At the r2SCAN meta-GGA level, amorphous Zr–Ti–Si–P alloy (51 at.% Zr, 16 at.% Ti, 28 at.% Si and 5 at.% P) (remark: a learned potential made the glass; not converged) shows a Seebeck coefficient S at 300 K of 1.8 μV K⁻¹.
At the HSE06 hybrid DFT level, H incorporated on the O site in a-AlO (atomic ratio Al:O = 40:60) (avg. over sites) (remark: this method missed its lab check; a learned potential made the glass; only 2 of 6 sites gave a value) shows a vertical defect level above E$_{v}$, charge state 0 to -1 of 5.76 eV and a vertical trap depth below the conduction band edge for q = 0 → -1 of -0.41 eV.
According to r2SCAN meta-GGA, amorphous Si47Y31Al22 oxide (remark: a learned potential made the glass) has a static relative permittivity ε$_{r}$ of 9.295.
At the r²SCAN+rVV10 level, amorphous niobium lanthanum oxide (La/(Nb+La) = 0.22) (remark: a learned potential made the glass) shows a harmonic specific heat at 500 K of 0.520 J g⁻¹ K⁻¹ and a harmonic specific heat at 600 K of 0.538 J g⁻¹ K⁻¹.
At the r²SCAN+rVV10 level, a-In–As–S (15 at.% In, 27 at.% As and 58 at.% S) (remark: a learned potential made the glass; this method failed its lab check; its conductivities tend to be low) shows an Allen-Feldman thermal conductivity at 600 K of 0.223 W m⁻¹ K⁻¹.
According to r²SCAN+rVV10, a-ZnGaInSnO$_{x}$ (Zn:Ga:In:Sn = 28:27:23:22) (remark: a learned potential made the glass) has a mass density ρ$_{m}$ of 6.05 g/cc.
According to r²SCAN+rVV10, a-ZrTaO$_{x}$ (Zr:Ta = 67:33) (remark: a learned potential made the glass) has a harmonic specific heat at 500 K of 0.451 J g⁻¹ K⁻¹ and a harmonic specific heat at 600 K of 0.467 J g⁻¹ K⁻¹.
At the r²SCAN+rVV10 level, a-Si-Al-O-N (cation ratio Si:Al = 62:38, N/(N+O) = 0.5) (remark: a learned potential made the glass) shows a harmonic specific heat at 500 K of 0.978 J g⁻¹ K⁻¹ and a harmonic specific heat at 600 K of 1.04 J g⁻¹ K⁻¹.
According to r²SCAN+rVV10, a-SiCN (atomic ratio Si:C:N = 33:50:17, 2.460 g/cm3) (remark: a learned potential made the glass; this method failed its lab check; its conductivities tend to be low) has a diffuson thermal conductivity (Allen-Feldman) at 300 K of 1.16 W m⁻¹ K⁻¹ and a D$_{th}$ at 300 K of 0.613 mm²/s.
According to r²SCAN with HSE06's shift, a-InSnSiO$_{x}$ (In:Sn:Si = 54:32:14) (remark: a learned potential made the glass) has a refractive index n at λ = 633 nm of 1.993.
At the r²SCAN+rVV10 level, Al0.75Ti0.25O1.625 glass (remark: a learned potential made the glass) shows an electronic dielectric constant of 3.51 and a total static dielectric constant of 12.9.
According to r²SCAN+rVV10, a-C:H (14 at.% H, 2.165 g/cm3) (remark: a learned potential made the glass; this method failed its lab check; its conductivities tend to be low) has an Allen-Feldman thermal conductivity at 600 K of 2.38 W m⁻¹ K⁻¹.